## NaRh$_4$Si$_3$ (No. 123)
r2SCAN meta-GGA results
net magnetic moment μ: 0.00 μB per atom

## Sr12IrTa7O32 (P1)
HSE06 hybrid DFT results
remark: the magnetic order is undecided
net magnetic moment μ: 0.04 μB per atom